{"compound": "gallium monoarsenide", "system": "pair made of antisite Ga on the As sublattice and an As vacancy, charge -1, atom: Ga with 4 Ga at 2.34 to 2.42 Å, part of the defect", "method": "r2SCAN ΔSCF", "remark": "such values missed their lab check, which had only other elements; one k-point can split like atoms by about 0.3 eV", "Ga 2p BE shift vs. pristine crystal [eV]": -1.80, "Ga 2p BE shift due to initial-state effects, relative to the perfect lattice [eV]": -1.41, "final-state contribution to the Ga 2p core-level shift relative to the perfect crystal [eV]": -0.39}